{"formula": "(11-20)-plane 180° domain wall of wz-MgS", "case": "armchair IDB", "xc": "r²SCAN+rVV10", "mean bond distance around Mg atoms in the domain interior [Å]": 2.445, "avg. Mg bond length, DW region [Å]": 2.444, "⟨d(Mg)⟩, saddle point of wall motion [Å]": 2.437}
{"formula": "gaseous SiMe3(OH)", "case": "name: hydroxytrimethylsilane", "xc": "ωB97X-D3(BJ)", "Hirshfeld partial charge on silicon [e]": 0.44, "net charge on each methyl ligand from Hirshfeld population analysis [e]": -0.10, "Hirshfeld charge of the hydroxo ligand [e]": -0.17}
{"formula": "polar orthorhombic (Pca21) ZrO2 with Si on 6.25% of the cation sites", "case": "(001) film, -2% biaxial strain, Zr30Si2O64 SQS cell, homogeneous polarization switching with polar and spacer layers interchanged", "xc": "r2SCAN", "remark": "the same calculation in r2SCAN+rVV10 missed its lab check; real films switch at far lower fields", "intrinsic switching field from the maximum slope of the energy path, forward [MV/cm]": 6.9, "intrinsic coercive field from the maximum slope of the switching path, backward [MV/cm]": 9.9}
{"formula": "gaseous Mo(NtBu)F2", "case": "name: (tert-butylimido)difluoromolybdenum", "xc": "ωB97M-V//ωB97X-D3(BJ)", "Mo 4d AO contribution to the ionized MO (vertical ionization) [%]": 80, "F 2p AO contribution to the ionized MO (vertical ionization) [%]": 17, "root-mean-square radius of the orbital emptied on vertical ionisation [Å]": 1.2}
{"formula": "chlorine replacing aluminum at a Σ9 (221)/[1-10] symmetrical tilt grain boundary in RuAl with the CsCl structure", "case": "1.25 solute atoms/nm²", "xc": "LAK + Landauer transport", "remark": "the same calculation in r2SCAN missed its lab check on pure metals' clean boundaries; may not be converged", "segregation-induced change in GB specific resistance [fΩ m²]": 0.33, "area-normalized resistance [fΩ m²]": 1.23, "average probability of electron reflection [%]": 62.9, "Landauer conductance divided by cross-sectional area [×10¹⁵ S/m²]": 0.5106}
{"formula": "cubic titanium carbide", "sg": "Fm-3m", "case": "W incorporated on the Ti sublattice (WTi)", "xc": "r2SCAN", "remark": "not checked against measurements", "defect formation energy of dissolved W, chemical potentials fixed by bulk W and bulk Ti [eV]": 1.01}
{"formula": "O/NiAl(110) with 26.0 O atoms nm⁻² adsorbed on the originally clean surface", "case": "reaction H2O(g) → O(surface) + H2(g), cell area 0.92 nm²", "xc": "RPBE//r²SCAN+rVV10", "remark": "r2SCAN+rVV10 missed its lab check; a rebuilt layer, which a real surface needn't reach", "integral reaction energy at this coverage, averaged from zero coverage [eV]": -1.02}
{"formula": "amorphous InGaZnO4 cooled from the melt at 3 K/ps", "case": "In atom (bonded to 6 O; to 5 O without the defect; 2.53 Å from the defect) at interstitial H (charge -1; as a hydroxyl; nearest metals In at 2.3 Å, Ga at 2.5 Å, In at 2.5 Å, Ga at 2.8 Å and Zn at 3.0 Å)", "xc": "r2SCAN", "remark": "not checked against measurements; a learned potential made the glass; metals trap two of the electrons, and in HSE06 such forms are almost never as stable as charge +1; without the cell's charged background, about 0.2 eV higher per unit of positive charge; with the core hole its sign may differ", "initial-state indium 1s core-electron binding energy minus its mean value in the film without defects [eV]": 0.17, "initial-state In 1s core-level binding energy shift relative to the same atom in the defect-free structure [eV]": 0.22}
{"formula": "the gas-phase reaction Zn(OEt)2 → Zn(OEt) + OEt", "xc": "r²SCAN-D4//PBE0-D3(BJ)", "remark": "not checked against measurements", "DH_298 (bond dissociation enthalpy) [kJ/mol]": 326.4}
{"formula": "gas-phase electron-impact dissociative ionization e + GeBr2 → GeBr⁺ + Br + 2e", "xc": "PBE0-D3(BJ)//ωB97X-D3(BJ)", "remark": "not checked against measurements", "thermodynamic energy threshold E_thr at 0 K [eV]": 10.80}
{"formula": "amorphous In-Zn mixed oxide with a molar In-to-Zn ratio of 1:1", "case": "O atom (neighbours Zn at 1.97 Å (which has 3 O), Zn at 1.99 Å (4 O), Zn at 2.00 Å (4 O), In at 2.34 Å (5 O); 2.97 Å from the defect) at an O vacancy (charge +1; the missing O was bonded to 1 In and 2 Zn; nearest metals Zn at 1.7 Å, Zn at 1.9 Å, In at 2.1 Å, Zn at 3.4 Å and Zn at 3.5 Å)", "xc": "r2SCAN", "remark": "not checked against measurements; a learned potential made the glass; this form is never the stable one in HSE06", "A_iso(¹⁷O) [MHz]": -14.1, "principal ¹⁷O hyperfine coupling constant of smallest magnitude [MHz]": -5.8, "intermediate-magnitude principal component of the oxygen-17 hyperfine interaction [MHz]": -5.9, "largest-magnitude principal value of the ¹⁷O hyperfine tensor [MHz]": -30.7}
{"formula": "O vacancy in amorphous In–Ga–O with a cation ratio In:Ga of 1:2", "case": "site average", "xc": "HSE06", "remark": "a learned potential made the glass; not checked against measurements", "lowest vacancy hopping barrier for a single hop in the +2 charge state [eV]": 0.72}
{"formula": "bond scission of adsorbed CH2NH2 that gives CH2* and NH2* on the Si-terminated (10-12) surface of TaSi2", "xc": "harmonic transition-state theory on optB88-vdW//rev-vdW-DF2", "remark": "the same calculation in rev-vdW-DF2 missed its lab check on barriers", "log₁₀ of the forward rate constant kf (s⁻¹) at 200 °C": 0.9, "log₁₀ of the forward rate constant kf (s⁻¹) at 300 °C": 3.2, "log₁₀ of the forward rate constant kf (s⁻¹) at 400 °C": 4.8}
{"formula": "Ge-substituted Pbca ZrO2 (antipolar orthorhombic), Ge/(all cations) = 6.25%", "case": "stress-free, Zr30Ge2O64 SQS supercell, one configuration", "xc": "r²SCAN+rVV10", "remark": "not checked against measurements", "shortest axis of the pseudocubic unit cell [Å]": 5.025, "intermediate edge length of the pseudocubic cell [Å]": 5.067, "longest pseudocubic lattice parameter [Å]": 5.228}
{"formula": "perovskite-type LaScO3", "case": "(111)-oriented film under +2% biaxial strain, space group P21/c, pseudocubic setting with a ≤ b ≤ c", "xc": "r²SCAN+rVV10", "remark": "this method missed its lab check; r2SCAN+rVV10 missed a lab check of how strain shifts anatase's soft mode", "soft TO mode frequency for E ∥ a [cm⁻¹]": 157, "soft TO mode frequency for E ∥ b [cm⁻¹]": 157, "soft-mode frequency ωs in the c direction [cm⁻¹]": 133, "Δε_soft/ε_ion along a": 0.25, "soft-mode fraction of the ionic dielectric tensor component ε_ion,bb": 0.25, "fraction of the c-axis ionic permittivity due to the soft mode": 0.54}
{"formula": "3C-silicon carbide", "sg": "F-43m", "case": "Ni incorporated on the C sublattice (NiC), q = +2, off-site relaxation to a geometry resembling Ni_i + neighboring vacancy", "xc": "HSE06", "remark": "from a small supercell, whose images affect the defect strongly", "Ni–C distance for the 3 nearest C atoms among the neighbors of Ni and of its initial site [Å]": 2.12, "spring constant for stretching between nickel and each of the 3 closest carbon atoms adjacent to it or to its initial position [eV/Å²]": 4.3, "Ni–Si distance for the 3 nearest Si atoms among the neighbors of Ni and of its initial site [Å]": 2.12, "spring constant for stretching between nickel and each of the 3 closest silicon atoms adjacent to it or to its initial position [eV/Å²]": 10.4, "interatomic distance between Ni and the 4th nearest of the silicon atoms neighboring it or its starting position [Å]": 3.40, "Ni–Si bond-stretching force constant (4th closest Si atom among the neighbours of Ni and of its original site) [eV/Å²]": -1.6}
{"formula": "tetragonal barium titanate", "case": "Mo incorporated on the Ba sublattice (MoBa)", "xc": "HSE06", "remark": "the perfect host is probably unstable at 0 K; this charge state isn't settled", "nearest-neighbour Mo–O distance, charge state +4 [Å]": 1.64, "off-center displacement of Mo (charge state +4) [Å]": 1.17, "nearest-neighbour Mo–O distance, charge state +3 [Å]": 1.64, "off-center displacement of Mo (charge state +3) [Å]": 1.10, "nearest-neighbour Mo–O distance, charge state +2 [Å]": 1.96, "off-center displacement of Mo (charge state +2) [Å]": 0.98}
{"formula": "a 5-layer stack of BN in Ab Bc Cb Ac Ca stacking", "case": "sites lettered from the bottom, anions in capitals", "xc": "HSE06-D3(BJ) on r²SCAN+rVV10 geometries", "remark": "not checked against measurements", "change in electrostatic potential from the bottom vacuum to the top vacuum [mV]": -5.2, "out-of-plane polarization P_2D (positive upward) [pC/m]": -0.046}
{"formula": "interstitial O in a bcc Mo Σ27 (1 -4 1)/(-11 -4 5) asymmetric GB with 35.4° misorientation", "case": "site ranked 83 of 87 by stability with a machine-learned interatomic potential (1 = most stable), 0.79 solute atoms/nm²", "xc": "RPBE", "remark": "not checked against measurements; it moved off that site as it relaxed", "impurity segregation energy from the most stable site in the molybdenum bulk (negative if the impurity is bound) [eV]": -0.86}
{"formula": "hexagonal pentatitanium trisilicide", "case": "monocrystalline, zero surface specularity, mean over crystallographic orientations", "xc": "PBEsol + a Boltzmann size-effect model", "remark": "not checked against measurements; its bulk resistivity comes from a calculation that missed its lab check", "square-wire resistivity at 295 K and 5 nm linewidth [μΩ·cm]": 93.1, "square-wire resistivity at 295 K and 10 nm linewidth [μΩ·cm]": 69.7, "square-wire resistivity at 295 K and 20 nm linewidth [μΩ·cm]": 58.5, "square-wire resistivity at 295 K and 50 nm linewidth [μΩ·cm]": 52.3}
{"formula": "amorphous MoO3 with 4.1 OH per nm² (a model of molybdenum's native oxide)", "case": "reaction MoCl5 → MoCl4* + Cl*, 1.46 nm² cell, gas at 10 Pa", "xc": "transition-state theory on optB88-vdW//r²SCAN+rVV10", "remark": "r2SCAN+rVV10 missed its lab check on sticking probabilities; an upper limit; from a constrained structure, not a true saddle; one patch of a glass that a learned potential made; with estimated vibrations", "log10 of the surface reaction rate constant relative to the adsorbed state, k in s⁻¹, T = 250 °C": 9.2}
{"formula": "substitutional Si on W sites at the WSi2(110)/TiN(111) interface (tetragonal WSi2, N-terminated TiN)", "case": "4:9 surface-cell coincidence at 0.2° rotation, TiN strained by 1.2% and 0.4%, one antisite atom per 0.71 nm²", "xc": "RPBE", "remark": "not checked against measurements; an idealized interface, with no sites tried inside the TiN; the antisite atom relaxes over 1 Å off that site", "solute binding energy at the most stable site relative to a substitutional site in bulk WSi2, negative if bound [eV]": -4.69}
{"formula": "the gas-phase reaction Ga(OEt) → Ga(OH) + C2H4", "xc": "PBE0-D3(BJ)", "remark": "not checked against measurements", "ΔH^‡(298 K), single step [kJ/mol]": 262.3, "ΔS^‡ for one step at 298 K, 1 bar [J/(mol K)]": 2}
{"formula": "O interstitial in amorphous In-Zn-O (In:Zn = 1:3)", "case": "at a site where it rests at charge 0 as a peroxide ion, with O bonded to Zn at 2.06 Å, Zn at 2.06 Å, In at 2.40 Å, and O bonded to Zn at 1.96 Å, Zn at 2.16 Å, Zn at 2.24 Å", "xc": "r2SCAN", "remark": "a learned potential made the glass; not checked against measurements, and a related check on crystals missed; the RPA puts such levels lower in energy; one site in one model; includes a lasting rearrangement of the glass", "transition level ε(-2/0) measured down from the CBM [eV]": 0.53}
{"formula": "a-In–Ga–Zn–O with cation ratio In:Ga:Zn = 2:2:1", "case": "O atom (neighbours Ga at 1.81 Å (which has 4 O), Zn at 1.91 Å (4 O), In at 2.11 Å (6 O)), melt-quench model no. 3, without defects, 1 eV smearing, energy calibration from the experimental ZnO peak position", "xc": "r²SCAN with half a core hole", "remark": "such values missed their lab check; a learned potential made the glass", "photon energy at which the O K-edge absorption cross section first reaches 0.25 Mb [eV]": 532.12, "center of gravity of the O K-edge absorption from 528 to 548 eV [eV]": 539.06, "O K-edge XAS peak position (1st of 2 peaks) [eV]": 534.0, "position of the 2nd of 2 oxygen K-edge absorption peaks [eV]": 538.3}
{"formula": "TiN(100) (clean surface)", "case": "surface Ti atom (bonded to 5 N, and to O of the adsorbate; 0.1 Å below the adsorbate-free surface's top heavy atom) beside intact adsorbed H2O2, coverage = 0.86/nm2", "xc": "PBEsol ΔSCF on r²SCAN+rVV10 geometries", "remark": "its lab check passed, but had no case like this; at best metastable, as a reacted form is lower", "ΔEB(Ti 2p3/2) relative to the substrate line [eV]": 0.08}
{"formula": "wurtzite AlN with Sc on 8.33% of the cation sites", "case": "(0001) film at 0% biaxial strain, one quasi-random Al44Sc4N48 cell", "xc": "r²SCAN+rVV10", "remark": "the same calculation in HSE06 missed its lab check", "calculated electronic band gap (counting any defect levels) [eV]": 4.67}
{"formula": "periodic stack of TiO2 and SnO2 (100) layers sharing one rutile lattice", "case": "2/2 cation-layer stacking, stress-free Pc structure, axes of the ideal rutile cell", "xc": "LDA", "remark": "not checked against measurements; undoped rutile TiO2 comes out much too soft", "polar displacement parallel to a averaged over titanium sites [Å]": 0.000, "average polar shift of Ti in the b direction [Å]": 0.008, "mean polar displacement Δ_Ti along c [Å]": 0.132}
{"formula": "gaseous MoEt4", "xc": "PBE0-D3(BJ)", "energy of the BS singlet above the triplet [kJ/mol]": 42.9}
{"formula": "Ru(0001), with a full layer of H in fcc hollows", "case": "F atom (in CHF; bonded to C) of reacted CF (turned into CHF (with H from the slab, on Ru)), coverage 0.99 per nm²", "xc": "PBEsol ΔSCF on r²SCAN+rVV10 geometries", "remark": "its lab check passed, but had no case like this; other products may be lower", "fluorine 1s electron binding energy below the Fermi level after calibration against a single experimental peak [eV]": 685.07}
{"formula": "Mo(N(CH3)2)(NH3) adsorbed on Mo/N-terminated β-Mo2N(001)", "xc": "RPBE//rev-vdW-DF2", "remark": "the same calculation in rev-vdW-DF2 missed its lab check", "E_form using solid Mo and CH4, NH3 and H2 gases as references [eV]": 2.73}
{"formula": "tetragonal tantalum arsenide", "sg": "I41md", "case": "isolated [100] nanowire with a diameter of 0.44 nm, made, 3-atom TaAs2 repeat unit", "xc": "PBEsol on rescaled r²SCAN geometries", "remark": "this method missed its lab check on elements' work functions; the relaxation wasn't fully converged", "Φ [eV]": 4.37}